According to r2SCAN+rVV10, Pca2₁ HfO$_2$ ((101) orientation, -2% biaxial strain, uniform P reversal, polar ↔ spacer layer exchange) has an average anion displacement during polarization switching, measured against the cations of 0.597 Å and an effective charge of an anion over its travel of -1.96 e. At the r2SCAN+rVV10 level, polar orthorhombic (Pca21) Hf0.5Zr0.5O2 with La on 6.25% of the cation sites and compensating vacancies on 1.56% of the O sites ((111) film at -1% biaxial strain, one quasi-random Hf15Zr15La2O63 cell, uniform polarization reversal through the tetragonal structure) (remark: the tetragonal structure is distorted) shows an average anion displacement during polarization switching, measured against the cations of 0.532 Å and an effective charge of an anion over its travel of -1.96 e. According to r2SCAN+rVV10, polar orthorhombic (Pca21) Hf0.5Zr0.5O2 with Lu on 12.5% of the cation sites and compensating vacancies on 3.12% of the O sites (stress-free, one quasi-random Hf14Zr14Lu4O62 cell, uniform polarization reversal with the polar and spacer layers swapping roles) has an average anion displacement during polarization switching, measured against the cations of 0.461 Å and an effective charge of an anion over its travel of -1.98 e. According to r2SCAN+rVV10, polar o-ZrO$_2$ with 3.12% of the cations replaced by Sr and 1.56% of the O sites left vacant as compensation (ε = -2% (biaxial), (001) film, Zr$_{31}$SrO$_{63}$ SQS supercell, uniform P reversal along the tetragonal-mediated path) has an average anion displacement during polarization switching, measured against the cations of 0.541 Å and an effective charge of an anion over its travel of -2.05 e. According to r2SCAN+rVV10, wurtzite AlN with La on 25% of the cation sites, with the dopants filling whole columns along c (stress-free, Al36La12N48 cell, uniform polarization reversal through the layered hexagonal structure) has an average anion displacement during polarization switching, measured against the cations of 1.218 Å and an effective charge of an anion over its travel of -2.94 e. At the r2SCAN+rVV10 level, polar orthorhombic (Pca21) ZrO$_2$ with Si on 6.25% of the cation sites (ε = -2% (biaxial), (001) film, Zr$_{30}$Si$_2$O$_{64}$ SQS supercell, uniform P reversal, oxygen moving across the cation planes via a Pbcm structure) shows an average anion displacement during polarization switching, measured against the cations of 0.802 Å and an effective charge of an anion over its travel of -1.99 e. At the r2SCAN+rVV10 level, ferroelectric Pca21-phase ZrO$_2$ with uncompensated V_O (4.69% of O sites) (Pbcm-mediated uniform switching, O displaced through the metal planes, Zr$_{32}$O$_{61}$ supercell, no external stress) shows an average anion displacement during polarization switching, measured against the cations of 0.691 Å and an effective charge of an anion over its travel of -2.02 e. According to r2SCAN+rVV10, polar orthorhombic (Pca21) ZrO2 with Mg on 3.12% of the cation sites and compensating vacancies on 1.56% of the O sites ((111) film at +3% biaxial strain, one quasi-random Zr31MgO63 cell, uniform polarization reversal with the polar and spacer layers swapping roles) (remark: the polar phase is strongly distorted) has an average anion displacement during polarization switching, measured against the cations of 0.431 Å and an effective charge of an anion over its travel of -1.96 e. At the r2SCAN+rVV10 level, polar o-HfO$_2$ with 3.12% of the cations replaced by Sr and 1.56% of the O sites left vacant as compensation (Hf$_{31}$SrO$_{63}$ SQS (one configuration), (111) film strained biaxially by +2%, collective polarization reversal with role reversal of polar and spacer layers) shows an average anion displacement during polarization switching, measured against the cations of 0.505 Å and an effective charge of an anion over its travel of -1.94 e. At the r2SCAN+rVV10 level, polar orthorhombic (Pca21) Hf0.5Zr0.5O2 with Pb on 6.25% of the cation sites and compensating vacancies on 3.12% of the O sites (stress-free, one quasi-random Hf15Zr15Pb2O62 cell, uniform polarization reversal with the polar and spacer layers swapping roles) shows an average anion displacement during polarization switching, measured against the cations of 0.503 Å and an effective charge of an anion over its travel of -1.96 e. At the r2SCAN+rVV10 level, Y- and F-doped o-HfO$_2$ (Pca2₁), Y on 3.12% of cation sites and F on 1.56% of anion sites (zero stress, single Hf$_{31}$YO$_{63}$F SQS, homogeneous polarization switching via the tetragonal phase) shows an average anion displacement during polarization switching, measured against the cations of 0.566 Å and an effective charge of an anion over its travel of -1.91 e. At the r2SCAN+rVV10 level, polar o-Hf$_{0.5}$Zr$_{0.5}$O$_2$ with 3.12% of the cations replaced by Co and 1.56% of the O sites left vacant as compensation (all stresses relaxed to zero, one SQS model Zr$_{16}$Hf$_{15}$CoO$_{63}$, homogeneous (not domain-wall) switching with polar and spacer layers swapped) shows an average anion displacement during polarization switching, measured against the cations of 0.550 Å and an effective charge of an anion over its travel of -1.96 e. According to r2SCAN+rVV10, polar orthorhombic (Pca21) HfO$_2$ with C on 3.12% of the cation sites (zero stress, single Hf$_{31}$CO$_{64}$ SQS, homogeneous polarization switching via the tetragonal phase) (remark: the tetragonal structure is distorted) has an average anion displacement during polarization switching, measured against the cations of 0.548 Å and an effective charge of an anion over its travel of -1.96 e. At the r2SCAN+rVV10 level, calcium- and silicon-codoped wurtzite AlN, with 8.33% and 8.33% of cation sites occupied, respectively (unstressed, one Al$_{40}$Ca$_4$Si$_4$N$_{48}$ SQS, uniform polarity inversion across the flat-layer hexagonal state) shows an average anion displacement during polarization switching, measured against the cations of 1.195 Å and an effective charge of an anion over its travel of -2.98 e. At the r2SCAN+rVV10 level, wurtzite AlN doped with 16.7% In on the cation sites ((0001) film, -2% biaxial strain, Al$_{40}$In$_8$N$_{48}$ SQS cell, homogeneous polarization switching via the h-BN-like structure) shows an average anion displacement during polarization switching, measured against the cations of 1.291 Å and an effective charge of an anion over its travel of -2.92 e. At the r2SCAN+rVV10 level, polar o-Hf$_{0.5}$Zr$_{0.5}$O$_2$ with 3.12% of the cations replaced by Mg and 1.56% of the O sites left vacant as compensation (ε = +1% (biaxial), (111) film, Zr$_{16}$Hf$_{15}$MgO$_{63}$ SQS supercell, uniform P reversal along the tetragonal-mediated path) (remark: the tetragonal structure is distorted) shows an average anion displacement during polarization switching, measured against the cations of 0.519 Å and an effective charge of an anion over its travel of -1.96 e.